Calculated properties

ThS2(001) [Pnma]/WSe2(0001) [P63/mmc] junction
functional: r2SCAN+rVV10 with HSE06 band edges
barrier height for holes going from ThS2 to WSe2: -0.0716 eV
barrier height for electrons going from WSe2 to ThS2: 0.161 eV

SrCl2(111) [Fm-3m]/SeO2(100) [P42/mbc] junction
functional: r2SCAN+rVV10 with HSE06 band edges
barrier height for holes going from SrCl2 to SeO2: 1.14 eV
barrier height for electrons going from SeO2 to SrCl2: 2.77 eV

InSb(110) [F-43m]/InF3(01-12) [R-3c] junction
functional: r2SCAN+rVV10 with HSE06 band edges
barrier height for holes going from InSb to InF3: 5.52 eV

Al2O3(0001) [R-3c]/GeTe(111) [Fm-3m] junction
functional: r2SCAN+rVV10 with HSE06 band edges
barrier height for holes going from Al2O3 to GeTe: -3.64 eV
barrier height for electrons going from GeTe to Al2O3: 4.27 eV

Fm-3m CdF2(111) on C2/c BiO2(001), fit 2
functional: r2SCAN+rVV10 with HSE06 band edges
barrier height for holes going from CdF2 to BiO2: -1.65 eV
barrier height for electrons going from BiO2 to CdF2: 1.26 eV

C2/m MnPS3(001) on P63/mmc MoTe2(0001)
functional: r2SCAN+rVV10 with HSE06 band edges
barrier height for holes going from MnPS3 to MoTe2: -1.74 eV
barrier height for electrons going from MoTe2 to MnPS3: 0.0409 eV

CsF(110) [Fm-3m]/CsS(101) [Immm] junction, lattice match 2
functional: r2SCAN+rVV10 with HSE06 band edges
barrier height for holes going from CsF to CsS: -3.11 eV
barrier height for electrons going from CsS to CsF: 1.54 eV

Fm-3m BaF2(110) on P41212 SiO2(100)
functional: r2SCAN+rVV10 with HSE06 band edges
barrier height for holes going from BaF2 to SiO2: -0.915 eV
barrier height for electrons going from SiO2 to BaF2: 0.365 eV

CaSO4(100) [Cmcm]/InSe(0001) [P63/mmc] junction
functional: r2SCAN+rVV10 with HSE06 band edges
barrier height for holes going from CaSO4 to InSe: -3.16 eV
barrier height for electrons going from InSe to CaSO4: 3.93 eV

F-43m ZnSe(110) on P2/c GdTaO4(001)
functional: r2SCAN+rVV10 with HSE06 band edges
remark: 4f levels left out
barrier height for holes going from ZnSe to GdTaO4: 2.82 eV
barrier height for electrons going from GdTaO4 to ZnSe: -0.438 eV

LiF(100) [Fm-3m]/LaOF(100) [P4/nmm] junction, lattice match 2
functional: r2SCAN+rVV10 with HSE06 band edges
barrier height for holes going from LiF to LaOF: -3.12 eV
barrier height for electrons going from LaOF to LiF: 2.34 eV

P-3m1 Mg3Sb2(10-11) on Fm-3m LiI(100)
functional: r2SCAN+rVV10 with HSE06 band edges
barrier height for holes going from Mg3Sb2 to LiI: 2.59 eV
barrier height for electrons going from LiI to Mg3Sb2: -1.86 eV

SiO2(100) [P41212]/MgNb2O6(010) [Pbcn] junction
functional: r2SCAN+rVV10 with HSE06 band edges
barrier height for holes going from SiO2 to MgNb2O6: 0.125 eV
barrier height for electrons going from MgNb2O6 to SiO2: 2.50 eV

SiC(110) [F-43m]/ZnS(110) [F-43m] junction
functional: r2SCAN+rVV10 with HSE06 band edges
barrier height for holes going from SiC to ZnS: 0.396 eV
barrier height for electrons going from ZnS to SiC: -0.784 eV

GaAs(110) [F-43m]/Cu2CdGeSe4(001) [I-42m] junction, lattice match 2
functional: r2SCAN+rVV10 with HSE06 band edges
barrier height for holes going from GaAs to Cu2CdGeSe4: -0.405 eV
barrier height for electrons going from Cu2CdGeSe4 to GaAs: 0.0736 eV

Ba3SiO5(112) [I4/mcm]/Cu2O(110) [Pn-3m] junction
functional: r2SCAN+rVV10 with HSE06 band edges
barrier height for holes going from Ba3SiO5 to Cu2O: -0.726 eV
barrier height for electrons going from Cu2O to Ba3SiO5: 2.26 eV

YOF(0001) [R-3m]/GaN(111)A [F-43m] junction
functional: r2SCAN+rVV10 with HSE06 band edges
barrier height for holes going from YOF to GaN: -1.75 eV
barrier height for electrons going from GaN to YOF: 1.91 eV

HfO2(011) [Pbca]/RbHoSe2(10-14) [R-3m] junction
functional: r2SCAN+rVV10 with HSE06 band edges
remark: 4f levels left out
barrier height for holes going from HfO2 to RbHoSe2: -2.73 eV
barrier height for electrons going from RbHoSe2 to HfO2: 0.717 eV

P42/mnm MgF2(100) on C2/c GdNbO4(010)
functional: r2SCAN+rVV10 with HSE06 band edges
remark: 4f levels left out
barrier height for holes going from MgF2 to GdNbO4: -2.24 eV
barrier height for electrons going from GdNbO4 to MgF2: 2.20 eV

Pm-3m KMgF3(110) on Pm-3m ScF3(110), fit 2
functional: r2SCAN+rVV10 with HSE06 band edges
barrier height for holes going from KMgF3 to ScF3: 0.816 eV
barrier height for electrons going from ScF3 to KMgF3: 1.82 eV

PbClF(001) [P4/nmm]/BaSrTi2O6(110) [I4mm] [perovskite (100)] junction
functional: r2SCAN+rVV10 with HSE06 band edges
barrier height for holes going from PbClF to BaSrTi2O6: -1.51 eV
barrier height for electrons going from BaSrTi2O6 to PbClF: -0.525 eV

NaBr(110) [Fm-3m]/CdS(110) [F-43m] junction, lattice match 2
functional: r2SCAN+rVV10 with HSE06 band edges
barrier height for holes going from NaBr to CdS: -1.08 eV
barrier height for electrons going from CdS to NaBr: 2.14 eV

La2O2S(0001) [P-3m1]/SnSe(100) [Pnma] junction
functional: r2SCAN+rVV10 with HSE06 band edges
barrier height for holes going from La2O2S to SnSe: -1.62 eV
barrier height for electrons going from SnSe to La2O2S: 1.48 eV

Ar(100) [Fm-3m]/SrCO3(101) [Pnma] junction
functional: r2SCAN+rVV10 with HSE06 band edges
barrier height for holes going from Ar to SrCO3: -4.27 eV
barrier height for electrons going from SrCO3 to Ar: -0.265 eV

P63/mmc BN(0001) on P63/mmc WS2(0001), fit 2
functional: r2SCAN+rVV10 with HSE06 band edges
barrier height for holes going from BN to WS2: -0.897 eV
barrier height for electrons going from WS2 to BN: 3.12 eV

La2O3(0001) [P-3m1]/InGaO3(10-12) [P63/mmc] junction, lattice match 3
functional: r2SCAN+rVV10 with HSE06 band edges
barrier height for holes going from La2O3 to InGaO3: 0.880 eV
barrier height for electrons going from InGaO3 to La2O3: 2.86 eV

SrS(100) [Fm-3m]/PbZrO3(001) [Pbam] junction
functional: r2SCAN+rVV10 with HSE06 band edges
barrier height for holes going from SrS to PbZrO3: 1.08 eV
barrier height for electrons going from PbZrO3 to SrS: 0.965 eV

P4/nmm LaOCl(001) on P4/nmm BaHfN2(001)
functional: r2SCAN+rVV10 with HSE06 band edges
barrier height for holes going from LaOCl to BaHfN2: -4.71 eV
barrier height for electrons going from BaHfN2 to LaOCl: -1.25 eV

ZnO(10-10) [P63mc]/InGaN2(010) [Pmc21] [wurtzite (10-10)] junction
functional: r2SCAN+rVV10 with HSE06 band edges
barrier height for holes going from ZnO to InGaN2: -0.919 eV
barrier height for electrons going from InGaN2 to ZnO: 0.00810 eV

Fm-3m NaI(110) on I-42d ZnSnSb2(110), fit 2
functional: r2SCAN+rVV10 with HSE06 band edges
barrier height for holes going from NaI to ZnSnSb2: -2.44 eV
barrier height for electrons going from ZnSnSb2 to NaI: 1.66 eV

SiO2(10-10) [P3221]/AlN(10-10) [P63mc] junction, lattice match 2
functional: r2SCAN+rVV10 with HSE06 band edges
barrier height for holes going from SiO2 to AlN: -2.17 eV
barrier height for electrons going from AlN to SiO2: 0.0531 eV

CuBSe2(110) [I-42d]/MgWO4(110) [P2/c] junction
functional: r2SCAN+rVV10 with HSE06 band edges
barrier height for holes going from CuBSe2 to MgWO4: 3.94 eV
barrier height for electrons going from MgWO4 to CuBSe2: 1.48 eV